{"formula": "KMgAlIrO₆", "sg": "P312", "xc": "r²SCAN+rVV10", "ΔH_f [eV/atom]": -2.0}
{"formula": "AlSnAsO₄", "sg": "Pbam", "xc": "r²SCAN+rVV10", "ΔH_f [eV/atom]": -2.1}